First-principles data

PBEsol ΔSCF on r²SCAN+rVV10 geometries predicts that a surface Hf atom (bonded to 6 O, and to Cl of the adsorbate; 2.0 Å below the adsorbate-free surface's top heavy atom) beside intact adsorbed HfCl4 on hydroxylated m-HfO2(-111) with 2.3 terminal OH, 2.3 bridging OH and 2.3 H2O per nm² (coverage 0.76 per nm²) (remark: its lab check passed, but had no case like this; a bond of the surface opens; less sure for a transition metal in a compound) has a core-level Hf 4f7/2 binding-energy shift (relative to the substrate's own line) of 0.31 eV.